{"compound": "hafnium carbide (Hf2C)", "space_group": "Fd-3m", "system": "(110) surface, 8.1 Å thick film", "method": "MS-PBEl", "density of states within about 0.2 eV of the Fermi level [states/eV per atom]": 0.899}